formula  space group  system  theory  remark  result  observed
tetragonal intermetallic La₂Pd₂Cd  No. 127  point defect Cd_Pd⁰, 30-site supercell, all Δμ = 0 relative to the elemental phases  DFT-PBEsol  -  ΔE_f 1.3 eV  -
orthorhombic potassium strontium arsenide (K₅Sr₂As₃)  No. 69  point defect Sn_As (12-fold site), on 1 of 9 sublattice sites  DFT-PBE  -  theoretical occupied-unoccupied gap 0.000 eV  -
trigonal cobalt nickel silicide (CoNi₂Si₆)  No. 164  (101̄0) surface plane, 13.2 Å thick film  MACE-MPA-0 (machine-learned potential)  -  specific surface energy 1.4 J/m²  -
(100) D022 VPt₃ surface  No. 139  7.7 Å thick film  DFT-r2SCAN  -  net magnetic moment μ 0.3 Bohr magnetons per atom  -
orthorhombic tantalum niobium germanide (Ta₂NbGe₆)  No. 21  point defect Ti_Ta, on 1 of 8 sublattice sites  SevenNet-l3i5 (machine-learned potential)  -  substitution energy -0.7 eV  -
trigonal MoSi₂C₃  No. 156  point defect P_C (site 1 of 6), on 1 of 24 sublattice sites  DFT-PBE  doubtful: the average over energy may be far from the value at the Fermi level itself, and can even change the other way  mean density of states in a window of roughly ±0.4 eV centred on E_F 0.357 states/eV per atom  -
monoclinic ordered In₀.₆Al₀.₄P₀.₄As₀.₆  No. 8  -  DFT-PBEsol  -  m_e* 0.06 m0  -
monoclinic GeSn₂N₄  No. 11  -  MACE-MPA-0 (machine-learned potential)  -  volume 16 Å^3/atom  -
orthorhombic titanium platinum palladium silicide (Ti₂PtPdSi₂)  No. 31  -  DFT-PBE  -  lattice constant a 3.805 angstrom; lattice constant b 6.361 angstrom; cell length c 7.409 angstrom; D_calc 8.397 g/cm³; average distance from each atom to its closest neighbor 2.490 angstrom; smallest interatomic separation 2.409 angstrom  -
BaMg2Bi2  P-3m1  Cs substituting for Ba, 1 in 6  WC  -  theoretical widest band gap in the vicinity of the Fermi level 0.440 eV; theoretical occupied-unoccupied gap 0.000 eV  -
(110) monoclinic ordered W₀.₆Mo₀.₄ surface  No. 12  4.2 Å thick film  DFT-PBE  doubtful: it includes the strain energy of another functional's geometry  specific surface energy 3.1 J/m²  -
rhombohedral ordered In₀.₅Ga₀.₅S₀.₅Se₀.₅  No. 160  two-dimensional crystal, thickness of 2 layers  rev-vdW-DF2  doubtful  ionization energy 6.1 eV  -
BaNi2As2  C2/m  -  MACE-MPA-0 (machine-learned potential)  -  volume 20 Å^3/atom  -
trigonal In₃P₂As  No. 156  point defect Va_As⁰, supercell size: 24 atoms  DFT (LDA)  doubtful  net magnetic moment of the simulation cell (spin only) 0.003 μ_B; max. atomic spin moment m_s 0.000 μ_B  -
rhombohedral CdHg₆Se₂Te₅  No. 160  point defect Sb_Te (site 5 of 5), x_Sb = 6.67%  DFT-PBE  doubtful  net magnetic moment of the simulation cell (spin only) 0.473 μ_B; max. atomic spin moment m_s 0.038 μ_B  -
(001) cubic ruthenium diselenide surface  -  11.9 Å thick film  HSE06@PBE  -  electron affinity χ 4.4 eV  -
rhombohedral bismuth(III) telluride  No. 166  two-dimensional crystal, thickness of 2 layers  DFT-HSE06  -  electron affinity χ 4.3 eV  Bi2Te3 (R-3m): electron affinity = 5.2 eV
(100) orthorhombic ordered In₀.₅Ga₀.₅As₀.₅Sb₀.₅ surface  No. 25  6.6 Å thick film  DFT-PBE  -  specific surface energy 0.4 J/m²  -
(112̄0) rhombohedral Cd₂PCl surface  No. 160  8.6 Å thick film  DFT (LDA)  doubtful: it includes the strain energy of another functional's geometry  specific surface energy 0.3 J/m²  -
monoclinic HfTaSe₂Te₂  No. 6  two-dimensional crystal, number of layers: 1  PBE+D3(BJ)  doubtful  work function φ 4.3 eV  -
tetragonal scheelite BiVO4  I41/a  Cl substituting for O, 6.25% Cl  r²SCAN+rVV10  -  net magnetic moment of the simulation cell (spin only) 1 μ_B  -
orthorhombic ordered In₀.₅Ga₀.₂₅Al₀.₂₅Sb₀.₁₂₅As₀.₈₇₅  No. 38  -  PBE+D3  doubtful: it includes the strain energy of another functional's geometry  formation energy per atom -0.3 eV/atom  -
triclinic ordered Mg₀.₅Cd₀.₂₅Zn₀.₂₅Te  No. 1  point defect Va_Zn⁰ (site 1 of 2), supercell size: 32 atoms  RPBE  doubtful  net magnetic moment of the simulation cell (spin only) 0.485 μ_B; max. atomic spin moment m_s 0.063 μ_B  -
(110) rock-salt lead(II) sulfide surface  -  18.8 Å thick film  DFT-HSE06  -  theoretical bandgap 0.6 eV  bulk PbS (Fm-3m): band gap = 0.4 eV (bulk)
(112̄0) rhombohedral Al₂NP surface  No. 160  5.2 Å thick film  DFT-HSE06  -  theoretical lowest direct band-gap energy E_dir 1.644 eV  -
(001) monoclinic lutetium niobate surface  No. 4  16.0 Å thick film  DFT-PBEsol  -  electron affinity χ 1.0 eV  -
rhombohedral carbon  No. 166  two-dimensional crystal, thickness of 5 layers  rev-vdW-DF2  -  electron affinity χ 4.5 eV  C (graphene, P6/mmm): electron affinity = 4.6 eV (monolayer)
Ac  Fm-3m  (110) surface, 7.8 Å film  DFT (LDA)  -  work function φ 3.0 eV  -
GeSiO4  C2221  (110) surface, 5.1 Å film  DFT-PBE  -  average distance from each atom to its closest neighbor 1.679 angstrom; film thickness (nucleus to nucleus) 2.413 angstrom; smallest interatomic separation 1.644 angstrom  -
trigonal BaSr₂Si₆N₂O₁₂  No. 147  -  WC  -  m_e* 0.46 m0  -
(110) tetragonal Pb₃S₂Se surface  No. 139  12.2 Å thick film  DFT (LDA)  doubtful: it includes the strain energy of another functional's geometry  specific surface energy 0.2 J/m²  -
(0001) magnesium metasilicate ilmenite surface  -  18.3 Å thick film  RPBE+D3  -  ionization energy 4.7 eV  -